Simulation summary

Compound & Case & Method & Density of states within about 0.2 eV of the Fermi level [states/eV per atom] & Spin polarisation near the Fermi level [%] & Largest spin moment on one atom [μB] \\
\hline
Rh2CoAl & thin film exposing the (11-20) face, film thickness ~8 Å & DFT (r2SCAN) & 0.868 & -0.80 & 1.969 \\